Q: What does DD-PBE0 on HSE06 geometries give for a vacant oxygen site (Va(O)) in rutile (TiO₂) (charge +1, spin 1/2, about Cs symmetry, nucleus: Ti with 6 O at 1.99 to 2.05 Å, with the most spin) (remark: hardly checked against measurements for such a metal; the defect's images may have set the spin's place; much of the isotropic part may be the PAW potential's error; its structure isn't quite that of the measured centre; the orbital term is left out, and may be large)?
A: The isotropic hyperfine parameter a for ⁴⁷Ti is 22.4 MHz.

Q: What does DFT-HSE06 give for Ti on Si's site next to a vacancy of N in β-Si3N4 in P63/m (charge 0, spin 1/2, on the N site with 3 Si at a mean 1.73 Å, about Cs symmetry, nucleus: Ti with 4 N at 1.91 to 2.75 Å, part of the defect and with the most spin) (remark: transition-metal guests' couplings missed their lab check; much of the isotropic part may be the PAW potential's error; the orbital term is left out, and may be large)?
A: The isotropic hyperfine parameter a for ⁴⁷Ti is 19.4 MHz.

Q: What does DD-PBE0 on HSE06 geometries give for a vacancy of O next to a vacancy of Ti in tetragonal SrTiO3 in I4/mcm (charge -1, spin 1/2, on the O site with 4 Sr and 2 Ti at a mean 2.49 Å, about C1 symmetry, nucleus: Ti with 6 O at 1.84 to 2.03 Å, 2.0 Å from the atom with the most spin) (remark: this charge is never the stable one; some of the distortion may be the host's own)?
A: The isotropic hyperfine parameter a for ⁴⁷Ti is 3.67 MHz, the ⁴⁷Ti anisotropic hyperfine coupling b (A∥ = a + 2b) is -0.46 MHz, the ⁴⁷Ti quadrupolar coupling constant is -18.1 MHz and the net spin within the atom's Voronoi cell is -0.035 electrons.

Task: estimate the DFT-HSE06 result for a pair made of a vacant oxygen site and titanium incorporated on the hafnium sublattice (Va(O)–Ti(Hf)) in monoclinic HfO₂ in P2₁/c, #14 (charge 0, spin 1, on the O site with 3 Hf at a mean 2.08 Å, about C1 symmetry, nucleus: Ti with 6 O at 2.04 to 2.26 Å, part of the defect and with the most spin) (remark: transition-metal guests' couplings missed their lab check; much of the isotropic part may be the PAW potential's error; the orbital term is left out, and may be large).
Answer: isotropic hyperfine parameter a for ⁴⁷Ti 11.6 MHz

Q: What does PBEsol on HSE06 geometries give for Ti on Ga's site next to a vacancy of Ga in β-Ga2O3 in C2/m (charge 0, spin 1, on the Ga site with 4 O at a mean 1.84 Å and the Ga site with 4 O at a mean 1.84 Å, about C2h symmetry, nucleus: Ti with 6 O at 1.96 to 1.97 Å, part of the defect, 3.71 Å from the atom with the most spin) (remark: transition-metal guests' couplings missed their lab check)?
A: The isotropic hyperfine parameter a for ⁴⁷Ti is 0.16 MHz and the ⁴⁷Ti anisotropic hyperfine coupling b (A∥ = a + 2b) is -0.09 MHz.

Task: estimate the DFT-HSE06 result for titanium incorporated on the zirconium sublattice (Ti(Zr)) in monoclinic ZrO₂ (charge +2, spin 1, about C1 symmetry, nucleus: Ti with 7 O at 1.89 to 2.17 Å, part of the defect, 2.11 Å from the atom with the most spin) (remark: transition-metal guests' couplings missed their lab check; a lower, rearranged state exists; much of the isotropic part may be the PAW potential's error; the orbital term is left out, and may be large).
Answer: isotropic hyperfine parameter a for ⁴⁷Ti 3.26 MHz

Task: estimate the DD-PBE0 on HSE06 geometries result for a pair made of a vacant indium site and titanium incorporated on the indium sublattice (Va(In)–Ti(In)) in bixbyite In₂O₃ (charge -1, spin 1/2, on the In site with 6 O at a mean 2.18 Å and the In site with 6 O at a mean 2.19 Å, about C1 symmetry, nucleus: Ti with 6 O at 1.82 to 2.22 Å, part of the defect, 5.28 Å from the atom with the most spin) (remark: transition-metal guests' couplings missed their lab check; this charge is never the stable one).
Answer: isotropic hyperfine parameter a for ⁴⁷Ti 0.02 MHz and ⁴⁷Ti anisotropic hyperfine coupling b (A∥ = a + 2b) -0.03 MHz